DFT results

With PET-MAD-S 1.6 (machine-learned potential), we obtain for the calcium niobium nitride Ca<sub>2</sub>NbN<sub>3</sub> (space group #15) an average volume per atom of 15.6 A^3/atom. With r²SCAN, we obtain for SnZnCuAgTe<sub>4</sub> (space group #40) a computed energy gap of 0.00 eV. With DFT-LDA, we obtain for C<sub>4</sub>H<sub>5</sub>N<sub>3</sub>O<sub>2</sub> (space group #1) (at 4.5 GPa) a computed lowest direct band-gap energy E<sub>dir</sub> of 1.948 eV. Calculations on Mo<sub>3</sub>TiS<sub>2</sub>Te<sub>6</sub> (space group #156) with rev-vdW-DF2 yield a N(E) within ~0.4 eV of E<sub>F</sub> of 0.362 states/eV per atom. With HISS, we obtain for Ti<sub>2</sub>Ni<sub>4</sub>ZnAl intermetallic (space group #164) an average volume per atom of 12.8 A^3/atom. Calculations on SnMgP<sub>2</sub>O<sub>8</sub> (space group #12) with mBJ (remark: doubtful) yield a hole eff. mass (directional harmonic avg.) of 2.658 m_0. Calculations on PtSnS<sub>3</sub>Se (space group #6) with r²SCAN yield an average electron effective mass of 0.55 m_0. With PET-OMat-S (machine-learned potential), we obtain for ZrCrAl<sub>6</sub> intermetallic (space group #123) an elastic constant C<sub>44</sub> of 86.68 GPa, a Poisson's ratio (Hill) of 0.182, an aggregate compressional wave velocity V<sub>P</sub> of 7.357 km/s, a polycrystalline shear wave velocity of 4.589 km/s and a Debye temperature derived from elastic moduli of 597.0 K.